First-principles data

* Ge(111), with one Cl on each top Ge atom, after adsorbing 1.6 Cl per nm², reaction HCl(g) → Cl(surface) + 1/2 H2(g), 1.25 nm² cell: rev-vdW-DF2//r²SCAN+rVV10 (remark: r2SCAN+rVV10 missed its lab check on metals; a rebuilt layer, which a real surface needn't reach) mean reaction energy (from zero up to this coverage) 0.23 eV